{"compound": "pyrochlore Nb2Cd2O7", "method": "HSE", "formation energy [eV per atom]": -2.19}
{"compound": "cubic Sb2O3", "space_group": "#227", "method": "r²SCAN", "formation energy [eV per atom]": -1.41, "expt.": "formation enthalpy -721 kJ/mol (β, cubic)"}
{"compound": "orthorhombic PdPt2Si", "space_group": "#62", "method": "r²SCAN", "formation energy [eV per atom]": -0.57}
{"compound": "MgGa2GeN4", "space_group": "I-42m", "method": "r²SCAN", "formation energy [eV per atom]": -0.66}